Relaxed structures from a DFT study of Hf on Si's site next to Sn on Si's site in SiO2 (P3221)

They can include metastable forms, forms that only their symmetry keeps from distorting, and reference structures, such as a clean host or a free molecule. Many lattices were held, and may come from another functional. Learned potentials proposed many of the starting structures, and made any amorphous part.

A supercell with the defect (1 Hf, 96 O, 46 Si and 1 Sn atoms, charge -1, net moment 1 μB), relaxed in HSE06:
144
Lattice="-12.2981 4.2602 0 -2.4596 -12.7805 0 7.3788 4.2602 10.8321" pbc="T T T"
Si -8.4 -6.218 0.008
Si -11.039 -2.072 0.013
Si -1.212 -2.093 0.007
Si -3.771 -6.096 0.248
O -6.946 -5.879 0.619
O -7.104 2.5 0.627
O -4.649 -10.315 0.692
O -2.208 -5.951 0.664
O -11.622 -5.783 0.658
O -9.605 -1.782 0.691
O -4.665 -1.754 0.655
O -12.061 2.423 0.656
O -7.123 -2.481 1.122
O -4.645 1.722 1.083
O -9.564 1.76 1.111
O -9.307 -6.761 1.237
O -12.057 -2.563 1.158
O -2.234 -2.551 1.175
O -2.181 -10.969 1.328
O -4.557 -6.263 1.654
Si -10.79 -6.48 1.825
Si -1.213 -6.533 1.789
Si -3.685 -2.277 1.826
Si -8.552 -2.244 1.82
Si -11.003 1.991 1.788
Si -6.068 2.011 1.765
Si -3.663 -10.781 1.878
Si -6.13 -6.306 1.946
O -11.487 -7.854 2.325
O -1.747 -7.913 2.44
O -6.631 -7.759 2.409
O -9.02 -3.625 2.499
O -4.253 -3.618 2.508
O -11.474 0.615 2.474
O -6.585 0.65 2.451
O -1.718 0.592 2.466
O 1.404 -1.104 2.898
O -5.944 3.152 2.9
O -3.66 -9.652 3.043
O -1.055 -5.428 2.968
O -3.592 -1.153 2.981
O -8.451 -1.11 2.962
O -10.751 -5.498 3.107
O -6.311 -5.229 3.137
Si -9.947 4.311 3.504
Si -7.5 -8.473 3.56
Si -2.656 -8.534 3.624
Si -0.118 -4.291 3.613
Si -7.521 0.034 3.612
Si -2.647 -0.022 3.62
Si -9.895 -4.272 3.689
Si -5.187 -4.204 3.693
O -8.469 1.183 4.225
O 1.41 1.16 4.193
O -8.466 -7.407 4.285
O -3.545 -7.375 4.282
O -10.88 -3.161 4.307
O -1.039 -3.141 4.264
O -6.014 -3.006 4.346
O -3.554 1.142 4.259
O -8.983 3.712 4.649
O -3.99 3.705 4.624
O -1.686 -9.159 4.759
O -8.94 -4.855 4.848
O -4.247 -4.912 4.8
O 0.827 -4.91 4.764
O -6.599 -0.556 4.789
O -1.7 -0.647 4.764
Si -8.488 2.349 5.343
Si -3.513 2.345 5.334
Si -8.509 -6.285 5.448
Si -3.653 -6.265 5.433
Si 1.323 -6.282 5.446
Si -1.147 -2.01 5.409
Si 1.318 2.241 5.384
Si -6.097 -1.902 5.513
O -2.042 2.516 5.966
O 2.766 2.481 6.045
O -7.021 2.605 5.951
O -7.05 -6.111 6.089
O -2.2 -5.967 6.061
O -9.548 -1.79 6.14
O -4.623 -1.707 6.139
O 0.286 -1.712 6.077
O 2.764 -2.35 6.497
O -4.496 2.008 6.54
O -4.606 -6.86 6.594
O 0.26 -6.756 6.558
O -7.105 -2.466 6.626
O -2.151 -2.52 6.554
O 0.336 1.703 6.552
O -7.084 6.01 6.588
Si -6.009 1.996 7.079
Si -6.061 -6.631 7.245
Si -1.179 -6.464 7.207
Si -3.595 -2.302 7.226
Si 1.328 -2.195 7.209
Si -1.122 1.984 7.181
Si 3.749 1.965 7.216
Si -8.565 -2.37 7.304
O -6.377 0.499 7.457
O -9.077 -3.841 7.767
O -4.061 -3.75 7.762
O 0.865 -3.614 7.828
O -1.706 0.626 7.829
O -1.689 -7.839 7.868
O 3.239 0.579 7.854
O -4.164 4.79 7.886
O -1.072 -5.314 8.331
O -6.057 3.031 8.347
O -1.046 3.111 8.337
O -5.953 -5.518 8.394
O -3.47 -1.242 8.445
O 1.384 -1.122 8.411
O 3.771 3.052 8.407
O 3.72 -5.722 8.612
Sn 4.337 -3.837 8.777
Si -5.042 -4.305 8.928
Si 2.308 -8.609 9
Si -0.072 -4.236 8.994
Si -2.569 -0.036 9.03
Si -5.128 4.158 9.021
Si -0.16 4.279 9.003
Si 2.306 0.032 9.058
O -5.977 -3.112 9.399
O 1.416 -7.44 9.647
O 1.343 1.203 9.615
O -1.117 5.403 9.642
O -0.951 -3.08 9.686
O -3.521 1.075 9.69
O -6.055 5.296 9.69
O 0.816 -4.945 10.121
O -4.129 -4.861 10.151
O 3.146 -3.085 10.221
O -1.583 -0.605 10.173
O -6.634 -0.03 10.185
O 5.685 3.545 10.167
O -4.187 3.553 10.183
O 0.765 3.68 10.182
O 3.218 -0.461 10.292
Hf -6.017 -1.706 10.737
Si 1.329 -6.308 10.791
Si 1.273 2.286 10.809
Si -1.174 6.532 10.798
